| Crystal | Symmetry | System | Theory | Result |
|---|---|---|---|---|
| tetragonal Li3In2AlTe6 | I-42d, no. 122 | - | r2SCAN meta-GGA | shear modulus G 13 GPa; modulus of elasticity 33 GPa |
| α-MgH2 | - | (210) slab | r2SCAN meta-GGA | γ_surf 0.68 J/m² |
| cubic SnSe2 | Fd-3m, no. 227 | temperature: 900, bands: hse06, carriers: holes, doping: 19 | phonons at Γ and the response to a field (r2SCAN) | static permittivity entered in the AMSET transport calculation 15.4; ħω_po 23 meV |
| cubic LiTiIrSi | F-43m, no. 216 | - | r2SCAN meta-GGA | mass per unit volume 8.65 g/cm3; energy relative to the most stable decomposition products -116 meV atom⁻¹; cohesion energy 5.43 eV per atom |
| rhombohedral CrZrV2O6 | R3, no. 146 | - | HSE06 hybrid DFT | calculated bandgap energy 1.34 eV |
| hexagonal CsKAs | P6_3/mmc, no. 194 | - | r2SCAN+rVV10 | ΔEf -0.47 eV per atom |
| monoclinic Ca2ScIn2GaO8 | Cm, no. 8 | - | HSE06 hybrid DFT | atomic volume 13.3 Å3/atom |
| monoclinic V2W3O14 | P2_1/c, no. 14 | temperature: 300 | Boltzmann equation in r2SCAN+U | r2SCAN+U BTE lattice thermal conductivity κ_lat at 300 K, averaged over x, y and z 1.80 W/mK; mean relative phonon linewidth at 300 K (r2SCAN+U) 5.4 %; r2SCAN+U coherence fraction κC/(κP + κC) at 300 K 62 % |